Simulation summary

At the r2SCAN level, CaZn₂TeO₆ in R3 shows an average electron effective mass of 0.35 m0.
According to r2SCAN+rVV10, C₂₈H₃₄N₈O₈S₂ in P1̄ has an average electron effective mass of 20.00 m0.
At the r2SCAN level, NaAcTi2O6 in Imm2 shows an average electron effective mass of 0.85 m0.
According to r2SCAN+rVV10, Fr₂PbI₂Cl₂ in I4/mmm has an average electron effective mass of 0.41 m0.
At the r2SCAN+U+rVV10 level, C₂H₁₀CrN₂O₄ in P2₁2₁2₁ shows an average electron effective mass of 46.00 m0.
According to r2SCAN+rVV10, PdBrCl3 in P1 has an average electron effective mass of 6.70 m0.
According to r2SCAN, Cu₂O(SeO₄) in C2/c has an average electron effective mass of 1.50 m0.
According to r2SCAN+U+rVV10, SnVI₄ in C2/m has an average electron effective mass of 1.50 m0.
According to r2SCAN+U+rVV10, MgCr2F12 in P-1 has an average electron effective mass of 11.00 m0.
According to r2SCAN, Sr₂SmCu₂NbO₈ in I4/mcm has an average electron effective mass of 1.10 m0.
According to r2SCAN, Y₃AgO₆ in P1̄ has an average electron effective mass of 1.90 m0.
At the r2SCAN+rVV10 level, Rb₃AgPu₂S₆ in C2/m shows an average electron effective mass of 19.00 m0.